First-principles data

| formula | space group | system | functional | remark | result |
|---|---|---|---|---|---|
| NiSi2 | Fm-3m | free-standing 4.04 nm thick (111) film, 39 atomic layers, both faces Si-terminated and cut 0.78 Å above the next Ni layer, 300 K, current along [1-21] | PBEsol on rescaled r2SCAN geometries | not checked against measurements | ballistic conductance per unit width 26.9 G₀/nm; ballistic conductance per unit area 0.514 ×10¹⁵ S/m²; ratio of ballistic conductance per cross-sectional area to that of the bulk 0.845; conductivity normalised by its bulk value at the same constant τ 0.695 |
| a free-standing (-101) film of 8 cation layers cut from monoclinic (P21/c) HfO2 | - | with 3 H2O taken up on each face per 35 Å² cell | one-shot HSE06 on r2SCAN+rVV10 orbitals and geometries | not checked against measurements; sensitive to the arrangement of H; the k-mesh can miss a band edge | IP (surface with the higher vacuum level) 7.15 eV; depth of the valence band maximum below the lower of the two surface vacuum levels 7.08 eV; electron affinity χ on the side with the higher vacuum level 1.27 eV; electron affinity (E_vac − EC), lower-E_vac surface 1.20 eV; calculated electronic band gap (counting any surface states) 5.88 eV |
| tetragonal Hf2Cd | I4/mmm | - | RPBE + Boltzmann transport with electron-phonon scattering | the same calculation in r2SCAN missed its lab check | a-axis phonon-limited resistivity at 295 K 37.5 μΩ-cm; phonon-limited electrical resistivity along c at 295 K 46.6 μΩ-cm; phonon-limited electrical resistivity at 295 K from the direction-averaged conductivity 40.1 μΩ-cm; λ_mfp at 295 K, from ρλ/ρe-ph 4.60 nm |
| HfCp(NMe2)3 adsorbed on bare amorphous InGaZnO4 | - | coverage 0.86 per nm², intact | r2SCAN+rVV10 | one small patch, and a learned potential made the glass | deformation energy of the substrate 1.53 eV; adsorbate deformation energy 2.10 eV; interaction energy between the deformed adsorbate and the deformed surface -7.21 eV; non-local van der Waals contribution to the adsorption energy -1.01 eV |
| single adatom of Ru at a step of type A (square microfacet) on Ni(111) | - | - | transition-state theory on r2SCAN+rVV10 with RPBE's prefactor | this method missed its lab check on barriers | hopping rate per path for step descent at 25 °C 0.33 s⁻¹; hopping rate per path for step descent at 100 °C 120 s⁻¹; hopping rate per path for step descent at 250 °C 94000 s⁻¹; hopping rate per path for step descent at 400 °C 3.8e+06 s⁻¹ |
| one C atom filling a single Si vacancy in the top atomic layer of the Si-terminated (021) facet of ZrSi2 | - | axes c < a < b | rev-vdW-DF2 | this method missed its lab check on pure metals | substitution energy E_subst with CH4 gas minus 2 H2 as the C source and solid Si as the Si sink 2.22 eV; segregation energy relative to the equivalent site 5.6 Å below the surface (negative if this site is favored) -0.71 eV |
| bare Rh(111) | - | C atom (bonded to H and 2 C, and to 3 Rh of the surface) of intact adsorbed MgCp2, coverage 1.01 per nm² | r2SCAN on r2SCAN+rVV10 geometries | partly dissociated, with a bond stretched by over 18%; at best metastable, as a reacted form is lower | Q_Bader of C (ground state) -0.19 e; Q_Bader of C (final state, incl. core-hole charge) -1.17 e; extra electrons in the adsorbate's Bader volumes with the core hole relative to the ground state (overestimate of charge transfer) 0.83 |
| β-silicon nitride | - | iron at an interstitial site (Fe(i)), charge -2, spin 1, about Cs symmetry, nucleus: N with 3 Si at 1.75 to 1.79 Å, 2.45 Å from the atom with the most spin | r2SCAN on HSE06 geometries | - | quadrupolar coupling constant CQ for nitrogen-14 -1.62 MHz; ∫(ρ↑ − ρ↓) dV over the atom's Voronoi cell 0.007 electrons |
| bare TiSi2 (C54) (001) | - | reaction BuSH → SBu* + H* (by S-H scission; BuSH = butanethiol), surface cell area 1.57 nm², p = 10 Pa | transition-state theory on r2SCAN+rVV10 | this method missed its lab check on sticking probabilities; the slab has a lower form | activation energy for reaction out of the adsorbed state from the Arrhenius equation at 250 °C 0.20 eV; log₁₀ of the Arrhenius prefactor for the surface reaction starting from the adsorbed state, in s⁻¹, at 250 °C 12.9; log k (base 10, k in s⁻¹) for the surface reaction from the adsorbed state at 250 °C 11.0; log10 kr (reverse reaction, kr in s⁻¹) at 250 °C 3.6; log10 of the reaction probability per impingement at T = 250 °C 0.0 |
| gas-phase reaction RhCp(CO)(PMe3) → RhCp(CO) + PMe3 | - | - | ωB97M-V//PBE0-D3(BJ) | not checked against measurements; a ground state's spin is unsure | DH_298 (bond dissociation enthalpy) 241.4 kJ/mol; reaction Gibbs free energy at 298 K and 1 bar 189 kJ/mol; reaction Gibbs free energy at 500 K and 1 bar 152 kJ/mol; reaction Gibbs free energy at 700 K and 1 bar 115 kJ/mol |
| La,Ge-codoped m-ZrO2 (P21/c), 12.5% La and 6.25% Ge per cation site, compensating V_O on 3.12% of O sites | - | unstressed, disorder represented by a single Zr26La4Ge2O62 quasirandom cell | r2SCAN+rVV10 | - | monoclinic cell angle 98.5 degrees; crystal volume per cation-sublattice site 35.87 Å³ |
| interfacial O vacancy in the SiO2/Si(001) model 3 | - | 2.7 Å into the amorphous SiO2 from interface 1, site bonded to 2 Si, EF at the VBM of Si, vs. O2 molecules | HSE06 | one site in one model; not checked against measurements | defect formation energy E_f for q = +1 8.67 eV; defect formation energy E_f for q = 0 5.46 eV |
| ε-Cu3Sn | Pmmn | axes labelled so that a is shorter than b | r2SCAN with spin–orbit coupling | not checked against measurements | Sharvin conductance per unit area through the (111) plane 0.773 ×10¹⁵ S/m²; orientation-averaged ballistic conductance per unit area 0.766 ×10¹⁵ S/m² |
| a-InGaZnO (In:Ga:Zn = 10:1:1) | - | In atom (bonded to 5 O; 2.86 Å from the defect) at interstitial H (charge -1; as a hydroxyl; nearest metals Zn at 2.3 Å, Ga at 2.4 Å, In at 2.6 Å, In at 2.6 Å and In at 2.9 Å) | r2SCAN | not checked against measurements; a learned potential made the glass; it may ionize in a larger cell; metals trap two of the electrons, and in HSE06 such forms are almost never as stable as charge +1; includes a lasting rearrangement of the glass; without the cell's charged background, about 0.2 eV higher per unit of positive charge; with the core hole its sign may differ | initial-state In 1s core-level shift (CLS) from the mean In binding energy in the defect-free film -0.25 eV; initial-state In 1s core-level shift (CLS) from the same atom's binding energy in the pristine structure 0.26 eV |
| SiF3/Ir(211) adsorption system | - | - | r2SCAN+rVV10//rev-vdW-DF2 | the same calculation in rev-vdW-DF2 missed its lab check | formation energy referenced to gas-phase HF, SiH4 and H2 -5.75 eV |
| amorphous In2O3 containing an O_i defect | - | at a site where it relaxes in charge state 0 to a peroxide ion, with O–In bonds of 2.21, 2.45 and 2.57 Å on one O and 2.18 and 2.23 Å on the other | HSE06 (relaxed in HSE06) | a learned potential made the glass; not checked against measurements, and a related check on crystals missed; the RPA puts such levels lower in energy; one site in one model; the glass itself moved as HSE06 relaxed it | (0/-2) transition level below the conduction band 0.48 eV |